Simulation summary

crystal; space group; case; functional; IP [eV]
tetragonal AsIn2P(110); I-42d; 8.4 Å thick layer; DFT-LDA; 5.15
CdBiS2Br; C2/m; (100) surface, 13.3 Å film; GGA-PBEsol; 5.03